Q: What does r2SCAN+rVV10 with HSE06 band edges give for ZrNBr on TiNBr (remark: this method failed a lab check: barrier for holes)?
A: The E$_{v}$(TiNBr) - E$_{v}$(ZrNBr) is 0.0387 eV.

Q: What does r2SCAN give for zeta-Ti$_{4}$N$_{3}$?
A: The formation enthalpy is -1.75 eV/atom.

Task: estimate the r2SCAN+rVV10 result for the Re (0001) (P6$_{3}$/mmc)/MgAu (111) (Pm$\bar{3}$m) interface.
Answer: work of separation 2.71 J m-2, shortest interatomic distance across the interface 2.79 angstrom and work function difference (Re minus MgAu) 0.869 eV

Task: estimate the r2SCAN+rVV10 result for the Nd (0001) (P6$_{3}$/mmc)/ZnO (0001)A (P6$_{3}$mc) interface (remark: this method failed a lab check: work of separation).
Answer: work of separation 2.99 J m-2